Task: estimate the HSE06+D3 result for H [Pa3̄] (under an applied pressure of 1 GPa) (remark: doubtful: two programs disagree under rVV10).
Answer: lowest optical phonon frequency at Γ (imaginary shown as negative) 43.86 cm-1

Q: What does PBEsol give for AgOTe [P1] (-1% (001) biaxial strain)?
A: The lowest optical phonon frequency at Γ (imaginary shown as negative) is 31.17 cm-1.

Task: estimate the PET-MAD-S 1.6 (machine-learned potential) result for CaMg₂Hg₂ intermetallic [I4/mmm].
Answer: lowest optical phonon frequency at Γ (imaginary shown as negative) 52.82 cm-1

Task: estimate the SevenNet-0 (machine-learned potential) result for Hf₂Mn₃Ir intermetallic [R3̄m] (remark: not the ground state; doubtful: it relaxed to a cell whose proportions differ from the given one's by over 8%).
Answer: lowest optical phonon frequency at Γ (imaginary shown as negative) 74.54 cm-1

Q: What does LDA+SOC give for PdIn [Pm-3m] (+1.5% uniaxial strain along [111])?
A: The lowest optical phonon frequency at Γ (imaginary shown as negative) is 136.0 cm-1.

Task: estimate the r²SCAN result for the gallium oxide Ga₂O₃ [Pbcn] (uniaxial strain ∥ [001]: +2%).
Answer: lowest optical phonon frequency at Γ (imaginary shown as negative) 135.9 cm-1

Q: What does PET-OMat-S (machine-learned potential) give for Ge₄Pb₇Si [P3m1]?
A: The lowest optical phonon frequency at Γ (imaginary shown as negative) is 10.39 cm-1.

Q: What does PBEsol give for InAu2Bi [Pm] (at 8 GPa)?
A: The lowest optical phonon frequency at Γ (imaginary shown as negative) is 32.93 cm-1.

Task: estimate the PET-OMAD-S (machine-learned potential) result for Ti₂WAl₃ intermetallic [Cmmm].
Answer: lowest optical phonon frequency at Γ (imaginary shown as negative) 176.1 cm-1

Task: estimate the r²SCAN result for Zr3C2 [P-3m1] (+1.5% biaxial strain in the (11-20) plane).
Answer: lowest optical phonon frequency at Γ (imaginary shown as negative) 114.2 cm-1

Task: estimate the MACE-MPA-0 (machine-learned potential) result for the yttrium aluminum oxide Y₄Al₂O [I4/mmm].
Answer: lowest optical phonon frequency at Γ (imaginary shown as negative) 78.39 cm-1

Q: What does HSE06 give for Ag₅In intermetallic [P6̄2m]?
A: The lowest optical phonon frequency at Γ (imaginary shown as negative) is 65.06 cm-1.

Q: What does PBEsol give for the cesium potassium hydride CsK₄H₅ [C2/m] (-1% (001) biaxial strain)?
A: The lowest optical phonon frequency at Γ (imaginary shown as negative) is 46.72 cm-1, the average electronic part of the relative permittivity is 2.990 and the orientationally averaged refractive index in the long-wavelength limit is 1.729.

Task: estimate the r²SCAN result for the strontium calcium antimonide SrCaSb₄ [P1̄] (-0.5% (001) biaxial strain).
Answer: lowest optical phonon frequency at Γ (imaginary shown as negative) 45.33 cm-1

Q: What does HSE06 give for Ga₃N₂Sb [Cmc2₁]?
A: The lowest optical phonon frequency at Γ (imaginary shown as negative) is 87.39 cm-1.

Q: What does PBEsol give for Y₃Au₂ intermetallic [Cmmm]?
A: The lowest optical phonon frequency at Γ (imaginary shown as negative) is 61.02 cm-1, the electron-phonon mass enhancement parameter λ is 0.672 and the electronic mean free path ℓ at 300 K is 2.880 nm.